DFT results

When ordered GaTiTa0.5Nb0.5O6 (Cmm2) is calculated with r2SCAN+rVV10, the formation energy from the elements is -2.89 eV per atom. We ran r2SCAN+rVV10 on Cs2GaSb2 (Pnma) and found that its formation energy from the elements is -0.58 eV per atom. We ran r2SCAN, quasi-harmonic to first order on B3O6Tb (Pca2_1) and found that its r²SCAN linear thermal expansion coefficient αc at 300 K is 4.3 ×10⁻⁶ K⁻¹. When a BaGe2Ru3(11-21) slab (P6/mmm) is calculated with r²SCAN, the WF is 3.67 eV. When Br3O3Ta2 (Pmmm) (gap: G0W0) is calculated with the Bethe-Salpeter equation (on r2SCAN's bands), the S1 exciton binding energy (BSE) is 0.619 eV, the energy of the first non-dark singlet exciton relative to the lowest singlet is 23 meV and the energy of the lowest singlet exciton relative to the lowest triplet is 318.1 meV. We ran r²SCAN on ordered Sn0.5Ge0.5Te (Cm) and found that its ρ_calc is 6.07 g/cm3, its ΔE vs. competing phases is 29 meV per atom and its cohesive energy per atom is 3.06 eV per atom. When Be6NiRh2 (P-3m1) is calculated with r²SCAN, the K0 is 184 GPa. When Na2PdSeTe (Imm2) is calculated with vdW-DF-cx (remark: without spin-orbit coupling), the calculated band gap is 0.07 eV. When LiGaGe2Si5As2 (P31m) (temperature: 300) is calculated with Boltzmann equation in r2SCAN+rVV10, the r2SCAN BTE lattice thermal conductivity at 300 K, averaged over x, y and z is 11.49 W/(m K), the minimum over directions of the lattice thermal conductivity (LTC) at 300 K using r²SCAN with a dispersion correction is 2.13 W/(m K), the ratio of the largest to the smallest principal lattice thermal conductivity at 300 K in r2SCAN with van der Waals interactions is 7.6 and the mean fractional phonon linewidth ⟨Γ/ω⟩ at T = 300 K from vdW-corrected r²SCAN is 1.4 %. We ran r²SCAN on Al3BeCo (Cmcm) and found that its ρ_calc is 3.67 g/cm3, its ΔE vs. competing phases is 62 meV per atom, its cohesive energy per atom is 4.12 eV per atom and its density of states at the Fermi energy is 0.26 per eV per atom. When InAl4Bi2Sb3 (R3m) is calculated with HSE06+D3, the formation energy from the elements is -0.06 eV per atom. When La2PbSe (P4/mmm) (wavelength: 633, thickness: 10) is calculated with r²SCAN, the b* component in CIE L*a*b* color space is 0.0, the chroma √(a*² + b*²) is 1, the integrated solar absorptance A_sol of an optically flat surface is 61 %, the visible light transmittance of a film 10 nm thick is 45 %, the hyperbolic window width ΔE is 0.00 eV and the polarization contrast in reflectance at 633 nm is 1 points. When OV (Cmcm) is calculated with r2SCAN+U, the phonon mean free path at 50% cumulative lattice thermal conductivity at 300 K (BTE, r2SCAN+U) is 51.2 nm and the 4-phonon to total scattering rate ratio τ_4ph⁻¹/τ_tot⁻¹ for heat-carrying modes (phonon BTE, r2SCAN+U, 300 K) is 4.1 %. We ran HSE on Bi2O4SZr (P4/mmm) and found that its calculated smallest valence-to-conduction band separation at the same k-point is 2.15 eV, its ρ_calc is 8.49 g/cm3 and its ΔE vs. competing phases is 50 meV per atom. We ran HSE06+D3 on BeSb2Sn (I-42d) and found that its atomic volume is 26.5 Å3/atom. We ran TASK on BaCl2F2Zn (Cmc2_1) and found that its calculated TASK lowest direct band gap minus fundamental band gap is 0.20 eV. When TiPtSb (F-43m) is calculated with LDA, the K0 is 151 GPa. We ran AMSET without the carriers' screening of phonons (r2SCAN's bands fitted to HSE06's, with spin-orbit coupling) on Au6LuSb8Sc5 (I-4) (temperature: 600, bands: hse06, carriers: electrons, doping: 19) and found that its thermoelectric power from AMSET for 10¹⁹ electrons/cm³ at 600 K is -318 μV K⁻¹, its n-type PF_max at 600 K calculated with AMSET is 36.2 μW/(cm K²), its maximum n-type power factor along the best axis at 600 K (AMSET) is 38.3 μW/(cm K²), its AMSET peak σS² along the most favourable axis divided by σS² along the least favourable axis at equal n-type doping and 600 K is 1.2 and its peak dimensionless figure of merit for electron carriers at 600 K with an assumed phonon thermal conductivity κph is 1.09. When Al2Be2O5 (P222_1) is calculated with r²SCAN, the atomic volume is 18.4 Å3/atom. We ran HSE on InSSb (Pnma) and found that its calculated band gap is 1.73 eV. We ran r²SCAN on a post-titanite CaGe2O5(201) slab and found that its valence band maximum below the vacuum level is 6.95 eV. When CaN8Y7 (Fm-3m) (spin-orbit: if heavy) is calculated with r2SCAN with the coupling to phonons, the linear specific heat coefficient γel (r2SCAN, incl. any SOC correction) is 17.18 mJ/(mol K²). We ran HSE on RbKSi6As6 (Pmc21) and found that its calculated band gap is 1.98 eV. When InPTeZn (R3m) (carriers: both) is calculated with HSE, the HSE06 electron effective mass along the lightest direction is 0.10 m_0, the maximum eigenvalue of the electron effective mass tensor at the HSE06 level is 0.13 m_0, the conduction-band DOS effective mass from HSE06 is 0.10 m_0, the assured HSE06 electron DOS effective mass is 0.10 m_0, the electron Fermi-surface complexity factor calculated with the HSE06 hybrid functional is 0.9 and the assured HSE06 conduction-band complexity factor is 0.9.